Within DFT-r2SCAN, the 11 O atoms (those within 4 Å of the defect) at an O vacancy (charge +2; the missing O was bonded to 1 In, 1 Ga and 1 Zn; nearest metals Ga at 2.1 Å, In at 2.4 Å, Zn at 2.4 Å, Zn at 2.8 Å and In at 3.2 Å) in amorphous InGaZnO4 of low density (5.24 g/cm³) (remark: not checked against measurements; a learned potential made the glass; without the cell's charged background, about 0.2 eV higher per unit of positive charge) is found to have an average initial-state O 1s core-level binding energy shift relative to the same atoms in the defect-free structure of 0.17 eV.